First-principles data

4H-SiC [P6_3mc, #186], F-for-C substitution, 4H polytype, charge 0, spin 1/2, on the quasi-cubic site of C, about Cs symmetry, nucleus: C with 4 Si at 1.87 to 1.89 Å, 4.4 Å from the atom with the most spin, mean of 2 alike by r²SCAN on HSE06 geometries => net spin on the atom (in its Voronoi cell) 0.020 electrons
β-Si3N4, native N interstitial, charge -2, spin 1/2, about C1 symmetry, nucleus: Si with 5 N at 1.77 to 1.86 Å, 1.79 Å from the atom with the most spin by PBEsol on HSE06 geometries (remark: this charge is never the stable one) => net spin on the atom (in its Voronoi cell) 0.005 electrons
c-Si, substitutional Au impurity next to the F interstitial, charge +1, spin 1/2, about Cs symmetry, nucleus: Si with 3 Si at 2.33 to 2.36 Å and 1 Au at 2.44 Å, 4.18 Å from the atom with the most spin, mean of 2 alike by r²SCAN on HSE06 geometries => net spin on the atom (in its Voronoi cell) 0.078 electrons
monoclinic HfO2, N-for-O substitution next to a N-for-O substitution, charge -1, spin 1/2, on the O site with 4 Hf at a mean 2.20 Å and the O site with 4 Hf at a mean 2.20 Å, about Ci symmetry, nucleus: Hf with 6 O at 2.06 to 2.27 Å and 1 N at 2.23 Å, 2.23 Å from the atom with the most spin, mean of 2 alike by r²SCAN on HSE06 geometries (remark: this charge is never the stable one) => net spin on the atom (in its Voronoi cell) 0.010 electrons
α-Al2O3 [R-3c], interstitial O next to interstitial O, charge +1, spin 1/2, about C1 symmetry, nucleus: Al with 5 O at 1.77 to 2.11 Å, 2.48 Å from the atom with the most spin by HSE06 hybrid DFT => net spin on the atom (in its Voronoi cell) -0.002 electrons, net p spin on the atom (in its PAW sphere) -0.001 electrons, net d spin on the atom (in its PAW sphere) -0.001 electrons
quartz (SiO2) [P3_221, #154], Si vacancy next to the Li interstitial, charge -2, spin 1/2, about C1 symmetry, nucleus: Si with 4 O at 1.61 to 1.62 Å, 4.21 Å from the atom with the most spin by r²SCAN on HSE06 geometries (remark: HSE06, which gave the structure, may spread the hole too far) => net spin on the atom (in its Voronoi cell) 0.001 electrons
rutile SnO2, Mg-for-Sn substitution, charge -1, spin 1/2, about Cs symmetry, nucleus: Sn with 6 O at 1.99 to 2.17 Å, 2.17 Å from the atom with the most spin by r²SCAN on HSE06 geometries => net spin on the atom (in its Voronoi cell) -0.007 electrons
zinc-blende SiGe [F-43m, #216], Si vacancy, an ordered alloy, charge -3, spin 1/2, about C2v symmetry, nucleus: Ge with 4 Si at 2.41 to 2.43 Å, 4.18 Å from the atom with the most spin, mean of 2 alike by r²SCAN on HSE06 geometries => net spin on the atom (in its Voronoi cell) 0.029 electrons
diamond-cubic Ge, vacancy, at the measured lattice, charge -3, spin 1/2, about C1 symmetry, nucleus: Ge with 4 Ge at 2.45 to 2.48 Å, 7.53 Å from the atom with the most spin by DD-PBE0 on HSE06 geometries (remark: probably depends on the cell's size; sensitive to the k-mesh) => net spin on the atom (in its Voronoi cell) 0.028 electrons
baddeleyite (ZrO2), oxygen divacancy, charge +1, spin 1/2, on the O site with 4 Zr at a mean 2.21 Å and the O site with 3 Zr at a mean 2.09 Å, about C1 symmetry, nucleus: Zr with 6 O at 2.03 to 2.26 Å, with the most spin by HSE06 hybrid DFT => net spin on the atom (in its Voronoi cell) 0.260 electrons, net s spin on the atom (in its PAW sphere) 0.021 electrons, net p spin on the atom (in its PAW sphere) 0.007 electrons, net d spin on the atom (in its PAW sphere) 0.090 electrons, net f spin on the atom (in its PAW sphere) 0.001 electrons
sinoite (Si2N2O), P-for-Si substitution, charge 0, spin 1/2, about C1 symmetry, nucleus: Si with 1 O at 1.62 Å and 3 N at 1.71 to 1.73 Å, 3.02 Å from the atom with the most spin by r²SCAN on HSE06 geometries (remark: this charge is never the stable one) => net spin on the atom (in its Voronoi cell) 0.013 electrons
hexagonal GaN, Cr-for-Ga substitution, charge +1, spin 1, about C3v symmetry, nucleus: Cr with 4 N at 1.87 to 1.88 Å, part of the defect and with the most spin by HSE06 hybrid DFT => net spin on the atom (in its Voronoi cell) 2.014 electrons, net s spin on the atom (in its PAW sphere) 0.021 electrons, net p spin on the atom (in its PAW sphere) 0.003 electrons, net d spin on the atom (in its PAW sphere) 1.995 electrons
bixbyite In2O3 [Ia-3], vacancy of In, charge +2, spin 3/2, on the In site with 6 O at a mean 2.19 Å, about C2 symmetry, nucleus: In with 6 O at 2.15 to 2.24 Å, 4.79 Å from the atom with the most spin by DD-PBE0 on HSE06 geometries (remark: a lower, rearranged state exists; the state is in doubt; the ground state is unsure) => net spin on the atom (in its Voronoi cell) 0.000 electrons